Computed values

We ran DFT-r2SCAN on P substituting for Si (site 2 of 13) in GeSi13 [R3m] (7.69% P) and found that its lattice constant a is 3.869 Å, its lattice constant c is 64.92 Å, its mean distance from the doped site to its 4 nearest neighbours is 2.311 Å and its change in volume per atom is -1.207 %.

We ran LDA (VWN) on a neutral Zr vacancy in ZrFe2Si [Fm-3m] (32-atom cell) (remark: doubtful: the moment doesn't fit the electron count, so bands are partly filled on this k-mesh) and found that its net spin moment of the cell is 8.686 μB and its largest spin moment on one atom is 1.239 μB.

When Au1 B24 Si7 [P1, triclinic] (far configuration) is calculated with DFT-r2SCAN (remark: doubtful: the reference from which the result counts may be unsound), the interaction energy of the pair (negative for attraction) is -0.762 eV.

We ran SevenNet-l3i5 (machine-learned potential) on the (11-20) surface of Ga3AlPSb3 [P3m1] (6.3 Å film) and found that its surface energy is 0.4 J/m2.